Calculated properties

crystal  space group  system  theory  remark  result
α-gallium oxide  R-3c, no. 167  Ti_Ga center, 1E20 defects/cc, defect charge +1, free-carrier scattering off  HSE06 (partly with r2SCAN force constants) + T-matrix and Boltzmann transport  the same calculation in r2SCAN missed its lab check on dopants that give free carriers; the defect's scattering is probably a little low  mean defect scattering rate of 1.5 THz phonons 0.26 ns⁻¹; mean defect scattering rate of 2 THz phonons 1.1 ns⁻¹; mean defect scattering rate of 3 THz phonons 9.8 ns⁻¹; mean defect scattering rate of 4 THz phonons 32 ns⁻¹; mean defect scattering rate of 6 THz phonons 28 ns⁻¹; mean defect scattering rate of 8 THz phonons 72 ns⁻¹
B3 aluminum arsenide  -  Mg_Al center, 1E20 defects/cc, defect charge -1, free-carrier scattering off  r2SCAN + T-matrix and Boltzmann transport  this method missed its lab check on dopants that give free carriers; the defect's scattering is probably a little low  mean defect scattering rate of 0.5 THz phonons 0.0082 ns⁻¹; mean defect scattering rate of 1 THz phonons 0.14 ns⁻¹; mean defect scattering rate of 1.5 THz phonons 1.0 ns⁻¹; mean defect scattering rate of 2 THz phonons 8.0 ns⁻¹; mean defect scattering rate of 3 THz phonons 55 ns⁻¹; mean defect scattering rate of 4 THz phonons 30 ns⁻¹
beta-silicon nitride  P63/m, no. 176  As_N center, site N 6h, charge 0, relaxed off-site As, N_def = 1e20 cm^-3  HSE06 (partly with r2SCAN force constants) + T-matrix and Boltzmann transport  the same calculation in r2SCAN missed its lab check; this method makes the pure crystal's conductivity far too high  mean defect scattering rate of 2 THz phonons 2.0 ns⁻¹; mean defect scattering rate of 3 THz phonons 140 ns⁻¹; mean defect scattering rate of 4 THz phonons 120 ns⁻¹; mean defect scattering rate of 6 THz phonons 150 ns⁻¹; mean defect scattering rate of 8 THz phonons 120 ns⁻¹; mean defect scattering rate of 12 THz phonons 130 ns⁻¹
cubic indium arsenide  F-43m, no. 216  Li_In center, 1E20 defects/cc, defect charge -2, free-carrier scattering off  HSE06 (partly with r2SCAN force constants) + T-matrix and Boltzmann transport  the same calculation in r2SCAN missed its lab check on dopants that give free carriers; the defect's scattering is probably a little low; the change in the bonds probably reaches beyond the atoms calculated  mean defect scattering rate of 0.5 THz phonons 0.19 ns⁻¹; mean defect scattering rate of 1 THz phonons 5.3 ns⁻¹; mean defect scattering rate of 1.5 THz phonons 40 ns⁻¹; mean defect scattering rate of 2 THz phonons 70 ns⁻¹
indium gallium zinc oxide  R3m, no. 160  Au_Zn center, modeled as ordered, q = +1 defects at 1E20/cm³, no phonon scattering by electrons or holes  r2SCAN + T-matrix and Boltzmann transport  this method missed its lab check on dopants that give free carriers; the defect's scattering is probably a little low; the real, disordered material conducts heat much less well  mean defect scattering rate of 0.5 THz phonons 0.041 ns⁻¹; mean defect scattering rate of 1 THz phonons 0.80 ns⁻¹; mean defect scattering rate of 1.5 THz phonons 6.7 ns⁻¹; mean defect scattering rate of 2 THz phonons 85 ns⁻¹; mean defect scattering rate of 3 THz phonons 75 ns⁻¹; mean defect scattering rate of 4 THz phonons 77 ns⁻¹
silicon-I  -  S_Si center, 1E20 defects/cc, defect charge +2, free-carrier scattering off  r2SCAN + T-matrix and Boltzmann transport  this method missed its lab check on dopants that give free carriers  mean defect scattering rate of 1 THz phonons 0.030 ns⁻¹; mean defect scattering rate of 1.5 THz phonons 0.16 ns⁻¹; mean defect scattering rate of 2 THz phonons 0.57 ns⁻¹; mean defect scattering rate of 3 THz phonons 4.2 ns⁻¹; mean defect scattering rate of 4 THz phonons 31 ns⁻¹; mean defect scattering rate of 6 THz phonons 38 ns⁻¹
carbon  Fd-3m, no. 227  F_i center, neutral charge state, 1 unpaired electron, defect concentration 1 × 10²⁰ cm⁻³  HSE06 (partly with r2SCAN force constants) + T-matrix and Boltzmann transport  the same calculation in r2SCAN missed its lab check; leaves out scattering by the defect's spin or reorientation; from a small supercell, whose images affect the defect strongly; rough, as an atom is too loosely held to be harmonic  mean defect scattering rate of 4 THz phonons 1.9 ns⁻¹; mean defect scattering rate of 6 THz phonons 84 ns⁻¹; mean defect scattering rate of 8 THz phonons 12 ns⁻¹; mean defect scattering rate of 12 THz phonons 12 ns⁻¹; mean defect scattering rate of 16 THz phonons 53 ns⁻¹; mean defect scattering rate of 24 THz phonons 81 ns⁻¹
zinc-blende indium phosphide  -  Sn_P center, 1E20 defects/cc, defect charge -1, free-carrier scattering off  HSE06 (partly with r2SCAN force constants) + T-matrix and Boltzmann transport  the same calculation in r2SCAN missed its lab check on dopants that give free carriers; the defect's scattering is probably a little low  mean defect scattering rate of 0.5 THz phonons 0.050 ns⁻¹; mean defect scattering rate of 1 THz phonons 1.6 ns⁻¹; mean defect scattering rate of 1.5 THz phonons 76 ns⁻¹; mean defect scattering rate of 2 THz phonons 73 ns⁻¹; mean defect scattering rate of 3 THz phonons 50 ns⁻¹
2H-aluminum nitride  -  C_N center, 1E20 defects/cc, defect charge -1, free-carrier scattering off  r2SCAN + T-matrix and Boltzmann transport  this method missed its lab check on dopants that give free carriers; the defect's scattering is probably a little low; the change in the bonds probably reaches beyond the atoms calculated  mean defect scattering rate of 2 THz phonons 0.041 ns⁻¹; mean defect scattering rate of 3 THz phonons 0.26 ns⁻¹; mean defect scattering rate of 4 THz phonons 0.96 ns⁻¹; mean defect scattering rate of 6 THz phonons 8.5 ns⁻¹; mean defect scattering rate of 8 THz phonons 27 ns⁻¹; mean defect scattering rate of 12 THz phonons 11 ns⁻¹
zinc-blende GeSi  F-43m  Sn on Si's site, ordered model, neutral, 1e20 defects/cm³  PBEsol (partly with r2SCAN force constants) + T-matrix and Boltzmann transport  the same calculation in r2SCAN missed its lab check; the real, disordered material conducts heat much less well  mean defect scattering rate of 0.5 THz phonons 0.022 ns⁻¹; mean defect scattering rate of 1 THz phonons 0.53 ns⁻¹; mean defect scattering rate of 1.5 THz phonons 8.0 ns⁻¹; mean defect scattering rate of 2 THz phonons 160 ns⁻¹; mean defect scattering rate of 3 THz phonons 41 ns⁻¹; mean defect scattering rate of 4 THz phonons 38 ns⁻¹
wurtzite GaN  P63mc  H on N's site, neutral, H relaxed off the site, like an interstitial beside a vacancy, 1e20 defects/cm³  HSE06 (partly with r2SCAN force constants) + T-matrix and Boltzmann transport  the same calculation in r2SCAN missed its lab check; from a small supercell, whose images affect the defect strongly  mean defect scattering rate of 1 THz phonons 0.54 ns⁻¹; mean defect scattering rate of 1.5 THz phonons 3.7 ns⁻¹; mean defect scattering rate of 2 THz phonons 20 ns⁻¹; mean defect scattering rate of 3 THz phonons 110 ns⁻¹; mean defect scattering rate of 4 THz phonons 73 ns⁻¹; mean defect scattering rate of 6 THz phonons 52 ns⁻¹
4H-SiC  P63mc  V on C's site, 4H polytype, quasi-cubic (k) C site, charge +3, V relaxed off the site, like an interstitial beside a vacancy, no free-carrier scattering, 1e20 defects/cm³  PBEsol (partly with r2SCAN force constants) + T-matrix and Boltzmann transport  the same calculation in r2SCAN missed its lab check on dopants that give free carriers; the defect's scattering is probably a little low; from a small supercell, whose images affect the defect strongly  mean defect scattering rate of 2 THz phonons 1.1 ns⁻¹; mean defect scattering rate of 3 THz phonons 13 ns⁻¹; mean defect scattering rate of 4 THz phonons 230 ns⁻¹; mean defect scattering rate of 6 THz phonons 180 ns⁻¹; mean defect scattering rate of 8 THz phonons 220 ns⁻¹; mean defect scattering rate of 12 THz phonons 230 ns⁻¹
monoclinic hafnium oxide  -  vacancy on O's site, threefold O site, neutral, 1e20 defects/cm³  PBEsol (partly with r2SCAN force constants) + T-matrix and Boltzmann transport  the same calculation in r2SCAN missed its lab check; the host's anharmonic force constants fit less well than usual; a lower structure may have been missed; this charge state may not be the stable one  mean defect scattering rate of 1.5 THz phonons 2.1 ns⁻¹; mean defect scattering rate of 2 THz phonons 10 ns⁻¹; mean defect scattering rate of 3 THz phonons 36 ns⁻¹; mean defect scattering rate of 4 THz phonons 31 ns⁻¹; mean defect scattering rate of 6 THz phonons 41 ns⁻¹; mean defect scattering rate of 8 THz phonons 61 ns⁻¹
wurtzite beryllium oxide  -  Ga_Be center, 1E20 defects/cc, defect charge +1, free-carrier scattering off  PBEsol (partly with r2SCAN force constants) + T-matrix and Boltzmann transport  the same calculation in r2SCAN missed its lab check on dopants that give free carriers; the defect's scattering is probably a little low  mean defect scattering rate of 3 THz phonons 6.3 ns⁻¹; mean defect scattering rate of 4 THz phonons 56 ns⁻¹; mean defect scattering rate of 6 THz phonons 260 ns⁻¹; mean defect scattering rate of 8 THz phonons 78 ns⁻¹; mean defect scattering rate of 12 THz phonons 71 ns⁻¹; mean defect scattering rate of 16 THz phonons 74 ns⁻¹
cubic BAs  F-43m  W on B's site, charge -1, W relaxed off the site, like an interstitial beside a vacancy, no free-carrier scattering, 1e20 defects/cm³  HSE06 (partly with r2SCAN force constants) + T-matrix and Boltzmann transport  the same calculation in r2SCAN missed its lab check on dopants that give free carriers; rough, as its electronic state depends on the k-points; rough, as it relaxed to another structure than r2SCAN's; that move may be an artifact of one k-point  mean defect scattering rate of 1.5 THz phonons 2.9 ns⁻¹; mean defect scattering rate of 2 THz phonons 13 ns⁻¹; mean defect scattering rate of 3 THz phonons 230 ns⁻¹; mean defect scattering rate of 4 THz phonons 250 ns⁻¹; mean defect scattering rate of 6 THz phonons 170 ns⁻¹; mean defect scattering rate of 8 THz phonons 150 ns⁻¹
zinc-blende boron phosphide  F-43m, no. 216  O_i center, charge q = 0, n_def = 1×10²⁰ cm⁻³  r2SCAN + T-matrix and Boltzmann transport  this method missed its lab check; rough, as an atom is too loosely held to be harmonic  mean defect scattering rate of 1.5 THz phonons 6.1 ns⁻¹; mean defect scattering rate of 2 THz phonons 0.35 ns⁻¹; mean defect scattering rate of 3 THz phonons 0.48 ns⁻¹; mean defect scattering rate of 4 THz phonons 2.2 ns⁻¹; mean defect scattering rate of 6 THz phonons 81 ns⁻¹; mean defect scattering rate of 8 THz phonons 64 ns⁻¹
cubic indium oxide  -  Zr_In center, In site with C2 symmetry, charge state +1, free-carrier scattering neglected, defect concentration 1 × 10²⁰ cm⁻³  PBEsol (partly with r2SCAN force constants) + T-matrix and Boltzmann transport  the same calculation in r2SCAN missed its lab check on dopants that give free carriers; the defect's scattering is probably a little low  mean defect scattering rate of 0.5 THz phonons 0.0042 ns⁻¹; mean defect scattering rate of 1 THz phonons 0.074 ns⁻¹; mean defect scattering rate of 1.5 THz phonons 0.40 ns⁻¹; mean defect scattering rate of 2 THz phonons 1.5 ns⁻¹; mean defect scattering rate of 3 THz phonons 11 ns⁻¹; mean defect scattering rate of 4 THz phonons 15 ns⁻¹
α-alumina  R-3c, no. 167  Pt_Al center, 1E20 defects/cc, defect charge +1, free-carrier scattering off  HSE06 (partly with r2SCAN force constants) + T-matrix and Boltzmann transport  the same calculation in r2SCAN missed its lab check on dopants that give free carriers; the defect's scattering is probably a little low  mean defect scattering rate of 2 THz phonons 4.1 ns⁻¹; mean defect scattering rate of 3 THz phonons 34 ns⁻¹; mean defect scattering rate of 4 THz phonons 210 ns⁻¹; mean defect scattering rate of 6 THz phonons 210 ns⁻¹; mean defect scattering rate of 8 THz phonons 120 ns⁻¹; mean defect scattering rate of 12 THz phonons 120 ns⁻¹
B1 magnesium oxide  -  Li_i center, 1E20 defects/cc, defect charge +1, free-carrier scattering off  r2SCAN + T-matrix and Boltzmann transport  this method missed its lab check on dopants that give free carriers; the defect's scattering is probably a little low  mean defect scattering rate of 2 THz phonons 2.8 ns⁻¹; mean defect scattering rate of 3 THz phonons 16 ns⁻¹; mean defect scattering rate of 4 THz phonons 50 ns⁻¹; mean defect scattering rate of 6 THz phonons 110 ns⁻¹; mean defect scattering rate of 8 THz phonons 140 ns⁻¹; mean defect scattering rate of 12 THz phonons 190 ns⁻¹
zinc-blende gallium arsenide  F-43m, no. 216  W_i center, charge q = 0, n_def = 1×10²⁰ cm⁻³  PBEsol (partly with r2SCAN force constants) + T-matrix and Boltzmann transport  the same calculation in r2SCAN missed its lab check; from a small supercell, whose images affect the defect strongly; the force constants are rough  mean defect scattering rate of 0.5 THz phonons 0.20 ns⁻¹; mean defect scattering rate of 1 THz phonons 6.6 ns⁻¹; mean defect scattering rate of 1.5 THz phonons 250 ns⁻¹; mean defect scattering rate of 2 THz phonons 120 ns⁻¹; mean defect scattering rate of 3 THz phonons 120 ns⁻¹; mean defect scattering rate of 4 THz phonons 31 ns⁻¹
zinc-blende gallium antimonide  F-43m, no. 216  P_Ga center, charge q = 0, n_def = 1×10²⁰ cm⁻³  r2SCAN + T-matrix and Boltzmann transport  this method missed its lab check; rough, as its electronic state depends on the k-points  mean defect scattering rate of 0.5 THz phonons 1.2 ns⁻¹; mean defect scattering rate of 1 THz phonons 68 ns⁻¹; mean defect scattering rate of 1.5 THz phonons 94 ns⁻¹; mean defect scattering rate of 2 THz phonons 45 ns⁻¹; mean defect scattering rate of 3 THz phonons 11 ns⁻¹